Relaxed structures from a DFT study of these cases:
- As on Ga's site with added H near the interface of Al2O3 on As-terminated In0.5Ga0.5As(001)
- As on Ga's site near the interface of Al2O3 on As-terminated In0.5Ga0.5As(001)

They can include metastable forms and reference structures, such as a clean host or a free molecule. Learned potentials proposed many of the starting structures, and made any amorphous part.

A periodic cell (Al58As57Ga23H5In24O81, charge +2, net moment 1 μB), relaxed in r2SCAN:
248
Lattice="11.849 0 0 0 11.7451 0 -0.5169 -0.4714 31.2563" pbc="T T T"
As 0.934 0.751 0.243
As 7.949 2.074 0.229
As 4.142 4.712 0.194
As 8.159 7.725 0.269
As 10.662 4.866 0.389
H 5.232 5.759 0.368
As 0.679 6.532 0.427
As 9.61 9.715 0.622
As 4.012 9.953 0.648
In 11.812 2.8 1.554
Ga 8.546 0.032 1.727
In 5.761 2.997 1.657
In 5.992 8.642 1.691
Ga 2.64 11.69 1.74
Ga 2.6 5.715 1.84
In 11.701 8.625 1.844
Ga 9.056 5.96 1.883
As 4.173 1.417 3.079
As 10.102 1.424 3.092
As 7.42 4.456 3.101
As 4.141 7.249 3.111
As 1.434 4.156 3.29
As 1.435 10.141 3.257
As 7.34 10.229 3.269
As 10.184 7.33 3.521
Ga 8.719 2.869 4.572
In 5.756 5.8 4.64
In 11.632 11.665 4.63
In 5.7 -0.04 4.662
Ga 2.886 2.822 4.697
Ga 2.84 8.704 4.68
In 11.764 5.691 4.775
Ga 8.73 8.808 4.798
As 1.457 1.352 6.095
As 7.366 1.405 6.084
As 10.067 4.265 6.137
As 7.33 7.281 6.146
As 4.163 10.2 6.146
As 4.22 4.301 6.152
As 1.496 7.236 6.162
As 10.111 10.24 6.214
Ga 2.798 -0.077 7.595
Ga 8.715 -0.042 7.609
In 5.806 2.833 7.628
In 11.691 2.795 7.586
Ga 2.84 5.769 7.598
Ga 8.735 5.796 7.569
In 11.717 8.705 7.622
In 5.767 8.751 7.638
As 1.434 4.307 9.031
As 4.186 1.364 9.092
As 10.094 1.363 9.087
As 7.433 4.304 9.054
As 4.181 7.225 9.064
As 10.088 7.245 9.085
As 1.432 10.235 9.063
As 7.375 10.225 9.085
Ga 2.827 8.765 10.444
Ga 2.725 2.804 10.493
In 11.604 5.648 10.527
In 5.842 5.778 10.482
In -0.172 -0.09 10.584
In 5.789 -0.092 10.603
Ga 8.768 2.842 10.551
Ga 8.72 8.74 10.56
As 1.31 7.339 11.846
As 4.266 4.201 11.928
As 1.387 1.435 12.026
As 7.376 1.447 12.038
As 7.339 7.26 12.022
As 4.218 10.088 11.996
As 10.113 4.201 12.107
H 4.117 7.079 12.126
As 10.098 10.181 12.052
As 3.188 6.204 12.962
Ga 2.816 -0.12 13.287
Ga 8.682 5.731 13.414
Ga 8.798 0.023 13.502
In 5.839 8.732 13.631
In 11.618 8.672 13.591
In 5.814 2.816 13.671
In -0.075 2.874 13.732
As 4.1 1.252 14.838
As 1.404 10.302 14.786
As 9.996 7.092 14.927
As 7.468 10.325 14.936
As 4.096 7.18 15.022
As 7.351 4.424 15.083
As 10.153 1.368 15.164
As 1.526 4.311 15.198
Ga 8.789 8.759 16.327
Ga 2.74 8.917 16.285
In 5.615 -0.2 16.396
Ga 2.66 2.49 16.46
Ga 8.713 2.918 16.516
In 11.571 5.678 16.523
In -0.117 -0.238 16.648
In 5.538 5.589 16.68
As 0.717 7.945 17.504
As 6.545 7.932 17.475
H 8.422 0.304 17.739
As 2.123 0.489 17.821
As 7.316 1.341 17.791
As 4.52 3.399 17.79
As 4.606 9.571 17.817
As 10.622 9.445 17.946
As 9.956 4.49 18.264
H 1.124 7.748 18.95
Al 2.979 3.934 19.459
O 9.592 -0.269 19.734
O 1.377 4.645 19.755
O 6.837 5.885 19.812
Al -0.19 3.718 19.869
Al 6.88 7.832 19.897
O -0.014 1.93 19.961
Al 8.594 5.692 19.974
Al 1.556 1.02 20.102
Al 7.457 1.725 20.227
O 6.904 9.614 20.151
O 4.53 0.336 20.299
O 8.735 7.47 20.394
Al 10.39 1.02 20.501
O 9.129 2.309 20.522
Al 8.32 10.642 20.51
O 3.792 5.152 20.559
Al 4.487 1.951 20.745
O 2.72 2.472 20.664
O 6.084 2.783 20.705
Al 5.633 10.825 20.677
Al 5.444 5.738 20.882
O 7.133 0.145 20.989
Al 2.1 5.827 21.051
O 5.424 7.509 21.083
O 1.137 -0.148 21.308
O 2.605 7.5 21.43
O 11.124 3.842 21.592
O 8.711 4.936 21.596
O 0.36 6.37 21.616
Al 9.829 8.217 21.655
O -0.324 8.868 21.866
O 9.107 9.84 21.874
Al 9.319 3.304 22.013
Al 4.114 8.301 22.025
O 4.715 10.02 22.029
O 10.486 0.703 22.277
O 6.215 5.116 22.404
Al 1.054 7.82 22.43
Al 0.642 10.372 22.39
O 4.398 2.627 22.493
Al 6.157 3.314 22.459
O 1.964 4.732 22.5
O 7.772 2.526 22.63
Al 0.164 4.962 22.635
Al 2.69 3.163 22.724
Al 7.905 5.881 22.916
O 9.275 7.134 22.981
O 1.91 9.361 23.072
Al 9.724 10.818 23.216
Al 11.39 1.809 23.342
O 1.221 2.384 23.308
Al 4.773 10.948 23.596
O 5.875 0.714 23.747
O 10.075 2.964 23.67
O 4.087 7.694 23.73
O 11.399 10.712 23.832
O 8.458 -0.009 24.004
Al 7.462 1.447 23.999
O 3.516 0.483 24.124
O 1.216 7.249 24.132
O 7.082 7.042 24.223
O 6.099 3.125 24.31
O 11.424 5.132 24.322
Al 4.62 1.913 24.423
O 8.296 4.829 24.375
O 6.116 9.974 24.376
O 9.046 9.411 24.53
O 3.209 3.27 24.608
Al 8.803 7.69 24.615
Al 2.564 8.525 24.594
Al 5.39 7.163 24.783
Al 9.935 4.262 24.888
O 3.747 9.935 24.872
O -0.061 1.388 25.036
Al 7.701 10.42 24.958
Al 6.669 4.599 25.101
Al 1.512 2.374 25.2
O 5.113 5.457 25.266
Al -0.141 -0.31 25.408
Al 0.817 5.99 25.353
Al 3 -0.325 25.679
O 7.896 1.636 25.793
Al 3.604 4.585 25.794
O 2.494 5.883 25.957
O 9.566 6.936 25.952
Al 5.306 9.822 25.997
O 1.338 10.715 25.969
O 0.983 3.702 26.217
O 2.437 1.283 26.28
O 4.93 1.932 26.255
O 5.327 8.062 26.323
O 9.854 3.426 26.438
O 2.223 8.411 26.368
O 10.303 -0.008 26.487
Al 9.528 1.631 26.581
O 7.094 10.245 26.6
Al 6.551 2.293 26.742
O 6.814 4.056 26.747
O 4.398 11.083 26.892
O 0.297 6.636 26.954
Al 10.588 7.511 27.225
O 11.144 9.204 27.281
O 3.514 3.82 27.44
Al 1.127 9.525 27.374
Al 3.499 2.003 27.519
Al 2.162 6.939 27.488
Al 1.104 3.629 27.964
Al 5.22 7.579 28.048
Al 10.605 10.779 27.991
Al 9.691 3.677 28.278
Al 6.757 4.796 28.343
O 3.844 6.497 28.27
Al 7.666 10 28.263
O 9.377 1.9 28.36
O 6.89 1.985 28.411
O 6.594 6.533 28.431
O 8.36 8.443 28.387
O 0.438 11.087 28.413
O 1.836 2.102 28.608
Al 4.743 11.203 28.648
O 11.35 4.086 28.661
O 1.702 5.25 28.696
O 1.764 8.395 28.721
O 9.035 11.084 28.73
O 8.463 4.87 28.762
O 10.312 6.738 28.819
O 4.698 9.109 28.796
O 4.433 1.308 28.906
Al 3.625 4.849 28.96
O 6.529 11.151 29.027
Al 8.426 6.824 29.063
Al 8.005 0.788 29.19
O 5.42 4.057 29.215
O 2.953 10.999 29.176
Al 1.538 0.439 29.341
Al -0.079 5.733 29.261
Al 3.063 9.242 29.565
Al 5.667 2.316 29.682
H 9.494 9.425 30.441

A periodic cell (Al58As57Ga23H5In24O81, charge +3), relaxed in r2SCAN:
248
Lattice="11.849 0 0 0 11.7451 0 -0.5169 -0.4714 31.2563" pbc="T T T"
As 0.906 0.713 0.229
As 4.132 4.717 0.23
As 7.953 2.06 0.265
As 8.109 7.735 0.265
As 10.635 4.835 0.416
H 5.239 5.741 0.431
As 0.66 6.493 0.501
As 3.456 9.34 0.648
As 9.59 9.696 0.646
In 11.795 2.748 1.546
In 5.795 8.722 1.527
Ga 2.64 11.463 1.594
Ga 8.514 0 1.742
In 5.715 2.94 1.666
Ga 2.608 5.718 1.908
Ga 8.996 5.941 1.864
In 11.69 8.609 1.863
As 4.096 1.306 2.999
As 10.075 1.389 3.11
As 7.377 4.412 3.108
As 4.18 7.203 3.18
As 7.236 10.172 3.206
As 1.398 4.106 3.297
As 1.388 10.129 3.297
As 10.129 7.297 3.51
Ga 2.841 2.719 4.645
Ga 8.676 2.834 4.553
In 11.58 11.618 4.637
In 5.645 11.674 4.611
In 11.7 5.643 4.747
In 5.71 5.719 4.667
Ga 2.8 8.642 4.651
Ga 8.637 8.761 4.735
As 1.417 1.286 6.115
As 7.307 1.367 6.07
As 4.161 4.199 6.141
As 1.443 7.182 6.141
As 4.116 10.167 6.131
As 9.998 4.239 6.152
As 7.288 7.228 6.15
As 10.019 10.192 6.177
In 11.654 2.768 7.537
Ga 2.784 5.691 7.535
In 11.635 8.65 7.539
Ga 8.662 -0.074 7.559
In 5.749 2.777 7.615
Ga 8.661 5.761 7.584
In 5.719 8.719 7.588
Ga 2.756 11.592 7.598
As 10.04 1.345 9.039
As 1.399 4.263 9.011
As 4.127 7.172 9.007
As 4.144 1.309 9.116
As 7.301 4.298 9.094
As 10.05 7.215 9.081
As 1.354 10.124 9.051
As 7.345 10.172 9.056
Ga 2.728 8.593 10.396
In 11.624 -0.122 10.496
Ga 2.709 2.799 10.471
Ga 8.708 2.827 10.477
In 11.598 5.637 10.478
In 5.694 5.789 10.536
Ga 8.719 8.74 10.519
In 5.848 -0.083 10.553
As 3.986 10.219 11.778
As 1.32 1.426 11.956
As 7.383 1.44 12.025
As 4.135 4.23 12.038
As 10.056 4.203 12.022
As 1.339 7.16 11.961
As 7.353 7.21 11.975
As 10.084 10.173 12.021
H 4.548 9.321 12.884
Ga 2.694 -0.071 13.28
Ga 8.68 5.686 13.392
Ga 8.808 0.016 13.455
As 2.692 5.688 13.461
In 11.621 8.656 13.51
In -0.21 2.81 13.567
In 5.833 2.845 13.611
In 6.144 8.413 13.918
As 4.163 1.214 14.743
As 1.38 10.27 14.755
As 9.956 7.144 14.867
As 4.011 7.107 14.977
As 7.494 10.383 14.979
As 1.379 4.26 15.131
As 7.356 4.422 15.071
As 10.123 1.377 15.17
Ga 2.784 8.948 16.244
Ga 8.826 8.799 16.345
In 5.615 -0.157 16.444
Ga 2.859 2.471 16.387
Ga 8.692 2.928 16.545
In 11.487 5.83 16.527
In -0.121 -0.234 16.594
In 5.558 5.644 16.636
As 0.763 8 17.496
As 6.572 7.957 17.46
As 2.099 0.553 17.723
As 4.576 3.497 17.73
H 8.408 0.331 17.787
As 4.624 9.562 17.791
As 7.307 1.376 17.86
As 10.658 9.479 17.958
As 9.997 4.495 18.255
H 1.143 7.736 18.936
Al 3.027 3.945 19.433
O 9.643 -0.241 19.727
O 1.423 4.663 19.736
O 6.87 5.915 19.791
O 0.015 1.962 19.926
Al -0.139 3.745 19.882
Al 6.914 7.862 19.904
Al 1.578 1.043 20.038
Al 8.622 5.723 19.982
O 6.945 9.649 20.129
O 4.585 0.318 20.3
Al 7.47 1.771 20.344
O 8.77 7.501 20.378
Al 10.428 1.056 20.505
O 2.779 2.43 20.455
O 9.163 2.351 20.515
O 3.831 5.165 20.53
Al 8.371 10.67 20.506
O 6.035 2.784 20.723
Al 5.7 10.845 20.739
Al 4.461 1.911 20.814
Al 5.473 5.765 20.867
O 7.191 0.158 21.035
Al 2.143 5.84 21.036
O 5.457 7.539 21.064
O 1.153 -0.136 21.234
O 2.65 7.516 21.399
O 11.159 3.873 21.595
O 8.733 4.967 21.597
O 0.398 6.391 21.584
Al 9.861 8.237 21.659
O -0.292 8.892 21.827
O 9.142 9.86 21.867
Al 9.346 3.338 22.021
Al 4.145 8.323 22.029
O 4.766 10.033 22.054
O 10.525 0.76 22.276
O 6.227 5.14 22.386
Al 1.095 7.856 22.384
Al 0.667 10.406 22.357
O 4.339 2.668 22.503
Al 6.132 3.344 22.469
O 1.994 4.775 22.504
O 7.766 2.541 22.58
Al 0.187 5.009 22.64
Al 2.718 3.272 22.946
Al 7.913 5.904 22.932
O 9.294 7.157 22.979
O 1.954 9.398 23.021
Al 9.735 10.823 23.231
Al 11.404 1.854 23.369
O 1.239 2.44 23.376
Al 4.794 10.973 23.622
O 5.884 0.759 23.712
O 10.081 3.011 23.68
O 4.113 7.708 23.723
O 11.421 10.726 23.804
O 8.478 0.026 23.999
Al 7.475 1.481 23.994
O 1.237 7.297 24.083
O 3.54 0.508 24.155
O 7.096 7.08 24.208
O 6.108 3.149 24.299
O -0.399 5.168 24.326
O 8.297 4.848 24.384
O 6.148 10.034 24.403
Al 4.646 1.92 24.48
O 9.067 9.445 24.519
Al 8.818 7.72 24.618
Al 2.587 8.564 24.572
O 3.248 3.305 24.694
Al 5.408 7.184 24.795
Al 9.952 4.31 24.918
O 3.774 9.954 24.868
O -0.07 1.381 25.047
Al 7.736 10.463 24.989
Al 6.681 4.601 25.136
Al 1.483 2.353 25.29
O 5.133 5.479 25.288
Al 0.814 6.097 25.332
Al -0.146 -0.324 25.406
Al 3.021 -0.32 25.704
O 7.899 1.655 25.795
Al 3.626 4.627 25.871
O 9.582 6.948 25.943
O 1.352 10.718 25.935
O 2.468 5.882 25.951
Al 5.339 9.84 26.022
O 2.459 1.278 26.321
O 4.957 1.943 26.285
O 0.96 3.657 26.293
O 5.346 8.081 26.33
O 2.235 8.415 26.327
O 10.294 -0.006 26.483
O 9.854 3.447 26.452
Al 9.538 1.646 26.592
O 7.132 10.25 26.621
Al 6.573 2.292 26.792
O 6.817 4.058 26.776
O 0.294 6.692 26.923
O 4.42 11.092 26.904
Al 10.577 7.533 27.251
O 11.146 9.228 27.266
Al 1.136 9.53 27.348
O 3.529 3.836 27.486
Al 2.147 6.962 27.491
Al 3.506 2.017 27.571
Al 1.097 3.632 28.026
Al 10.627 10.798 28.001
Al 5.216 7.597 28.062
Al 9.694 3.683 28.306
O 3.842 6.502 28.252
Al 7.703 9.992 28.286
O 9.389 1.904 28.366
Al 6.759 4.818 28.372
O 6.596 6.555 28.44
O 8.418 8.435 28.369
O 0.47 11.107 28.378
O 6.913 1.993 28.455
O 1.862 2.112 28.653
O 11.346 4.083 28.719
O 1.686 5.275 28.723
O 1.773 8.421 28.67
Al 4.759 11.193 28.673
O 8.468 4.885 28.776
O 10.338 6.736 28.843
O 4.707 9.133 28.802
O 9.062 11.085 28.754
O 4.464 1.313 28.926
Al 3.622 4.876 29.004
O 6.556 11.145 29.041
Al 8.442 6.831 29.098
Al 8.018 0.778 29.224
O 2.979 11.016 29.207
O 5.432 4.072 29.252
Al -0.085 5.723 29.347
Al 1.553 0.432 29.36
Al 3.059 9.251 29.59
Al 5.68 2.329 29.719
H 9.49 9.428 30.472

A periodic cell (Al58As57Ga23H5In24O81, charge +3), relaxed in r2SCAN:
248
Lattice="11.849 0 0 0 11.7451 0 -0.5169 -0.4714 31.2563" pbc="T T T"
As 7.952 2.078 0.212
As 4.131 4.726 0.173
As 0.616 6.542 0.215
As 8.307 7.799 0.202
As 0.942 0.715 0.288
As 10.644 4.839 0.309
H 5.218 5.775 0.355
As 9.733 9.801 0.602
As 3.761 9.519 0.936
In 6.226 8.899 1.407
In -0.003 2.836 1.537
In 5.711 2.995 1.591
Ga 8.598 0.099 1.72
Ga 2.479 5.792 1.659
Ga 9.11 5.963 1.839
In 11.77 8.591 1.78
Ga 2.583 11.633 1.849
As 3.89 7.626 2.658
As 4.164 1.418 3.047
As 7.399 4.494 2.989
As 10.095 1.532 3.079
As 1.451 4.252 3.229
As 7.383 10.306 3.246
As 1.274 10.211 3.331
As 10.2 7.361 3.47
In 5.699 0.002 4.645
Ga 2.884 2.885 4.62
Ga 8.691 2.946 4.563
Ga 2.748 8.792 4.638
In 11.554 0.062 4.683
In 5.921 5.843 4.65
Ga 8.782 8.871 4.748
In 11.762 5.729 4.752
As 4.204 4.43 6.043
As 1.466 1.451 6.07
As 7.348 1.467 6.057
As 10.054 4.325 6.117
As 1.484 7.287 6.132
As 7.362 7.405 6.138
As 4.14 10.24 6.096
As 10.09 10.307 6.219
Ga 2.798 -0.009 7.559
Ga 8.687 0.02 7.611
In 5.793 2.937 7.571
In 11.683 2.863 7.584
Ga 2.834 5.848 7.58
Ga 8.745 5.856 7.567
In -0.127 8.773 7.608
In 5.737 8.83 7.631
As 4.181 1.451 9.038
As 1.434 4.378 9.007
As 7.425 4.368 9.028
As 1.436 10.306 9.037
As 10.088 1.417 9.07
As 4.181 7.279 9.05
As 10.089 7.316 9.067
As 7.353 10.288 9.078
Ga 2.822 8.828 10.427
Ga 2.72 2.866 10.474
Ga 8.761 2.897 10.536
In 11.602 5.715 10.518
In 5.838 5.83 10.479
In 5.772 -0.008 10.584
In 11.672 -0.036 10.575
Ga 8.709 8.799 10.554
As 1.308 7.403 11.833
As 4.261 4.252 11.917
As 1.385 1.493 12.005
As 7.368 1.506 12.024
As 7.336 7.312 12.012
As 4.213 10.153 11.97
As 10.095 10.23 12.039
As 10.109 4.256 12.085
H 4.112 7.132 12.107
As 3.183 6.258 12.945
Ga 2.808 -0.068 13.274
Ga 8.678 5.776 13.409
Ga 8.789 0.069 13.492
In 11.607 8.717 13.595
In 5.828 8.787 13.618
In -0.082 2.925 13.72
In 5.808 2.862 13.674
As 4.094 1.293 14.831
As 1.402 10.348 14.774
As 9.993 7.127 14.927
As 7.462 10.366 14.926
As 4.092 7.227 15.006
As 10.149 1.411 15.146
As 7.351 4.465 15.08
As 1.519 4.358 15.187
Ga 8.778 8.793 16.323
Ga 2.733 8.958 16.277
In 5.605 -0.165 16.393
Ga 2.652 2.535 16.452
Ga 8.711 2.949 16.516
In 11.564 5.708 16.533
In -0.123 -0.198 16.636
In 5.527 5.625 16.671
As 0.713 7.982 17.493
As 6.543 7.954 17.478
H 8.422 0.326 17.724
As 2.12 0.525 17.807
As 7.316 1.363 17.786
As 4.512 3.436 17.779
As 4.604 9.598 17.81
As 10.617 9.484 17.932
As 9.965 4.492 18.276
H 1.124 7.796 18.939
Al 2.976 3.924 19.473
O 9.573 -0.279 19.738
O 1.372 4.631 19.788
O 6.825 5.871 19.824
Al -0.194 3.706 19.898
Al 6.867 7.812 19.907
O -0.021 1.917 19.978
Al 8.584 5.673 19.982
Al 1.554 1.009 20.102
Al 7.451 1.71 20.228
O 6.89 9.591 20.169
O 4.509 0.306 20.312
O 8.73 7.452 20.389
Al 10.382 1.003 20.505
O 9.124 2.294 20.537
Al 8.306 10.623 20.513
O 3.787 5.127 20.588
O 2.723 2.456 20.667
O 6.071 2.756 20.719
Al 5.619 10.801 20.688
Al 4.477 1.918 20.769
Al 5.436 5.716 20.901
O 7.119 0.128 20.987
Al 2.092 5.797 21.089
O 5.411 7.486 21.105
O 1.137 -0.17 21.301
O 2.588 7.47 21.463
O 11.126 3.818 21.628
O 8.7 4.91 21.603
O 0.352 6.331 21.677
Al 9.821 8.193 21.651
O -0.327 8.841 21.857
O 9.101 9.817 21.872
Al 9.317 3.285 22.03
Al 4.098 8.274 22.049
O 4.705 9.991 22.044
O 10.485 0.674 22.283
O 6.206 5.086 22.425
Al 0.646 10.345 22.378
O 4.392 2.585 22.515
Al 6.149 3.282 22.473
O 1.976 4.712 22.545
Al 1.034 7.797 22.458
O 7.769 2.507 22.647
Al 0.175 4.918 22.695
Al 2.692 3.137 22.75
Al 7.894 5.845 22.928
O 9.251 7.108 22.973
O 1.914 9.341 23.079
Al 9.732 10.802 23.199
Al 11.395 1.783 23.342
O 1.22 2.363 23.316
Al 4.768 10.913 23.607
O 10.078 2.937 23.693
O 5.879 0.674 23.75
O 4.064 7.665 23.76
O 11.396 10.657 23.826
O 8.458 -0.047 23.998
Al 7.468 1.41 23.998
O 3.515 0.433 24.154
O 1.145 7.288 24.195
O 6.085 3.09 24.329
O 7.071 7 24.261
Al 4.621 1.864 24.435
O 8.285 4.799 24.394
O 11.43 5.102 24.389
O 6.104 9.932 24.391
O 9.043 9.376 24.541
O 3.206 3.209 24.634
Al 8.805 7.657 24.609
Al 2.544 8.514 24.616
Al 5.373 7.136 24.809
Al 9.924 4.231 24.915
O 3.75 9.895 24.904
Al 7.696 10.384 24.942
O -0.04 1.313 25.014
Al 6.64 4.577 25.105
Al 1.52 2.295 25.223
O 5.072 5.43 25.286
Al -0.131 -0.376 25.4
Al 0.721 6.071 25.431
Al 2.998 -0.385 25.712
O 7.922 1.6 25.787
Al 3.554 4.546 25.801
O 9.643 6.918 25.912
O 2.404 5.816 25.981
Al 5.306 9.789 26.019
O 1.339 10.632 25.977
O 2.442 1.204 26.321
O 4.953 1.816 26.26
O 0.985 3.552 26.293
O 5.33 8.035 26.364
O 2.226 8.336 26.4
O 10.359 -0.019 26.527
O 9.843 3.396 26.464
Al 9.547 1.604 26.591
O 7.103 10.227 26.596
Al 6.564 2.243 26.722
O 6.791 4.015 26.749
O 4.35 10.958 26.992
O 0.248 6.602 27.145
Al 10.352 7.639 27.324
O 11.169 9.214 27.341
O 3.569 3.741 27.426
Al 1.156 9.457 27.413
Al 3.538 1.925 27.525
Al 2.207 6.877 27.522
Al 1.116 3.512 28.019
Al 10.699 10.811 28.039
Al 5.22 7.53 28.078
O 8.535 8.36 28.176
Al 7.756 9.934 28.213
Al 9.7 3.635 28.309
Al 6.752 4.756 28.34
O 3.877 6.416 28.257
O 6.908 1.886 28.384
O 9.402 1.85 28.382
O 6.62 6.512 28.453
O 0.555 11.039 28.464
O 11.364 4.059 28.649
O 1.906 2.023 28.684
O 1.76 5.155 28.672
O 9.09 11.028 28.74
Al 4.775 11.091 28.735
O 8.447 4.816 28.764
O 10.244 6.685 28.83
O 1.817 8.334 28.765
O 4.463 1.214 28.921
Al 3.636 4.764 28.942
Al -0.04 5.787 28.939
O 4.719 8.998 28.939
Al 8.425 6.766 29.046
O 6.586 11.019 29.053
Al 8.035 0.725 29.188
O 5.443 3.988 29.221
Al 1.637 0.368 29.443
O 3.055 10.891 29.463
Al 5.7 2.245 29.653
Al 3.09 9.106 29.712
H 9.622 9.518 30.424

A periodic cell (Al58As57Ga23H5In24O81, net moment 1 μB), relaxed in r2SCAN:
248
Lattice="11.849 0 0 0 11.7451 0 -0.5169 -0.4714 31.2563" pbc="T T T"
As 0.937 0.755 0.221
As 7.955 2.09 0.235
As 4.148 4.724 0.193
As 8.127 7.754 0.249
As 10.666 4.859 0.389
H 5.256 5.75 0.374
As 0.685 6.531 0.473
As 3.483 9.38 0.636
As 9.614 9.716 0.621
In 5.809 8.738 1.545
In 11.821 2.782 1.553
Ga 2.664 11.496 1.598
Ga 8.539 0.025 1.724
In 5.738 2.963 1.672
Ga 2.636 5.747 1.874
Ga 9.022 5.959 1.851
In 11.708 8.636 1.867
As 4.126 1.332 2.998
As 10.1 1.405 3.088
As 7.405 4.435 3.1
As 4.197 7.207 3.162
As 7.274 10.197 3.186
As 1.442 4.153 3.27
As 1.409 10.155 3.293
As 10.158 7.309 3.498
In 5.684 -0.055 4.617
Ga 2.877 2.772 4.644
Ga 8.712 2.846 4.559
In 5.723 5.734 4.671
Ga 2.826 8.659 4.655
Ga 8.671 8.778 4.741
In 11.602 11.647 4.652
In 11.746 5.67 4.758
As 1.435 1.362 6.07
As 7.345 1.382 6.066
As 10.054 4.245 6.129
As 7.297 7.251 6.119
As 4.151 10.174 6.104
As 4.195 4.223 6.164
As 1.473 7.21 6.159
As 10.051 10.206 6.184
Ga 2.789 -0.083 7.524
Ga 8.684 5.767 7.538
Ga 8.689 -0.066 7.592
In 5.798 2.787 7.648
In 11.703 2.808 7.592
Ga 2.814 5.727 7.591
In 5.741 8.724 7.61
In 11.675 8.683 7.6
As 4.16 7.209 9.043
As 10.022 7.212 9.03
As 1.411 10.263 8.979
As 4.173 1.291 9.067
As 10.086 1.355 9.058
As 1.45 4.277 9.074
As 7.391 4.304 9.067
As 7.347 10.195 9.07
Ga 2.811 8.804 10.353
Ga 2.844 2.797 10.513
Ga 8.764 2.833 10.528
In 5.74 5.731 10.525
In 11.599 5.704 10.475
Ga 8.693 8.71 10.535
In -0.173 -0.094 10.554
In 5.783 -0.124 10.604
As 1.149 7.57 11.629
As 1.423 1.404 12.006
As 7.393 1.41 12.022
As 4.225 4.195 11.998
As 7.322 7.201 11.996
As 4.184 10.056 11.978
As 10.056 10.197 12.012
As 10.137 4.209 12.077
H 1.967 6.633 12.537
Ga 2.796 -0.168 13.316
Ga 8.664 5.68 13.406
Ga 8.733 -0.05 13.469
In 11.598 8.714 13.506
In 5.795 2.806 13.552
In 5.678 8.531 13.568
In -0.128 2.766 13.67
As 2.633 5.225 13.87
As 4.144 1.209 14.827
As 1.428 10.219 14.819
As 7.392 10.178 14.844
As 10.002 7.091 14.86
As 3.957 6.962 15.033
As 7.326 4.368 15.065
As 10.12 1.28 15.151
As 1.303 3.966 15.578
Ga 8.766 8.711 16.294
Ga 2.81 8.803 16.286
In 5.652 11.458 16.348
Ga 8.691 2.864 16.473
Ga 2.803 2.238 16.623
In 5.55 5.616 16.648
In 11.454 5.744 16.583
In -0.098 11.452 16.641
As 0.718 7.941 17.529
As 6.583 7.917 17.511
H 8.444 0.259 17.736
As 7.328 1.286 17.777
As 4.638 9.545 17.847
As 2.134 0.3 17.926
As 4.574 3.384 17.87
As 10.591 9.416 17.923
As 9.917 4.471 18.296
H 1.054 7.691 18.986
Al 2.985 3.96 19.464
O 9.625 -0.253 19.754
O 1.386 4.674 19.751
O 6.851 5.902 19.844
Al -0.183 3.744 19.869
Al 6.905 7.853 19.914
O 0.007 1.955 19.958
Al 8.602 5.702 19.996
Al 1.574 1.039 20.137
Al 7.488 1.732 20.203
O 6.933 9.632 20.176
O 4.566 0.388 20.301
O 8.755 7.481 20.418
Al 10.416 1.042 20.515
O 9.15 2.324 20.537
Al 8.345 10.662 20.521
O 3.804 5.186 20.557
Al 4.525 2.024 20.677
O 2.721 2.499 20.669
O 6.151 2.813 20.705
Al 5.65 10.855 20.659
Al 5.456 5.766 20.902
O 7.159 0.166 20.991
Al 2.114 5.858 21.045
O 5.441 7.536 21.097
O 1.13 -0.093 21.366
O 2.621 7.533 21.414
O 11.145 3.861 21.597
O 8.733 4.954 21.62
O 0.376 6.393 21.611
Al 9.844 8.238 21.67
O -0.309 8.895 21.863
O 9.126 9.862 21.891
Al 9.338 3.321 22.029
Al 4.128 8.34 22.017
O 4.728 10.058 22.018
O 10.497 0.733 22.295
O 6.233 5.14 22.42
Al 1.073 7.852 22.409
Al 0.644 10.398 22.412
O 4.428 2.678 22.459
Al 6.187 3.333 22.459
O 1.989 4.765 22.493
Al 0.188 4.983 22.636
O 7.803 2.555 22.663
Al 2.718 3.19 22.708
Al 7.923 5.903 22.931
O 9.293 7.158 22.999
O 1.933 9.393 23.052
Al 9.731 10.846 23.232
Al 11.418 1.841 23.343
O 1.239 2.436 23.302
Al 4.79 10.987 23.586
O 10.108 2.998 23.685
O 4.103 7.725 23.719
O 5.89 0.749 23.752
O 11.4 10.719 23.848
O 8.468 0.019 24.021
Al 7.474 1.478 24.021
O 3.53 0.525 24.114
O 1.236 7.287 24.103
O 7.094 7.068 24.23
O 6.111 3.154 24.311
O 11.443 5.169 24.319
Al 4.637 1.949 24.429
O 8.313 4.856 24.391
O 6.131 10.007 24.37
O 9.053 9.435 24.539
O 3.232 3.299 24.599
Al 8.813 7.714 24.631
Al 2.585 8.562 24.574
Al 5.398 7.189 24.782
Al 9.958 4.295 24.905
O 3.765 9.975 24.853
O -0.017 1.399 25.018
Al 7.71 10.444 24.966
Al 6.679 4.626 25.106
Al 1.536 2.399 25.197
O 5.121 5.484 25.265
Al 0.828 6.055 25.332
Al -0.128 -0.284 25.416
Al 3.02 -0.289 25.672
O 7.9 1.665 25.812
Al 3.61 4.613 25.797
O 2.496 5.906 25.941
O 1.361 10.743 25.946
O 9.578 6.957 25.962
Al 5.316 9.851 25.993
O 0.994 3.708 26.22
O 2.46 1.312 26.279
O 4.942 1.972 26.258
O 5.33 8.092 26.314
O 2.244 8.438 26.331
O 10.319 0.04 26.491
O 9.866 3.454 26.453
Al 9.527 1.666 26.608
O 7.103 10.26 26.601
Al 6.556 2.328 26.764
O 6.823 4.09 26.752
O 0.308 6.696 26.912
O 4.417 11.12 26.878
Al 10.599 7.543 27.238
O 11.153 9.244 27.262
Al 1.146 9.554 27.35
O 3.517 3.855 27.443
Al 3.506 2.036 27.533
Al 2.159 6.978 27.479
Al 1.115 3.663 27.965
Al 5.217 7.62 28.047
Al 10.625 10.814 27.995
Al 9.701 3.708 28.307
Al 6.766 4.846 28.344
O 3.848 6.528 28.251
Al 7.687 10.02 28.264
O 9.384 1.933 28.379
O 6.901 2.017 28.427
O 6.601 6.582 28.42
O 8.407 8.467 28.367
O 0.464 11.124 28.38
O 1.853 2.134 28.608
Al 4.753 11.221 28.644
O 11.365 4.109 28.67
O 1.698 5.294 28.692
O 1.777 8.439 28.668
O 9.049 11.114 28.722
O 8.472 4.912 28.759
O 10.346 6.76 28.83
O 4.709 9.16 28.777
O 4.455 1.34 28.901
Al 3.63 4.89 28.969
O 6.546 11.173 29.02
Al 8.448 6.862 29.09
Al 8.005 0.808 29.21
O 5.432 4.097 29.208
O 2.974 11.038 29.173
Al 1.554 0.462 29.343
Al -0.074 5.74 29.33
Al 3.066 9.276 29.583
Al 5.673 2.356 29.7
H 9.53 9.431 30.448
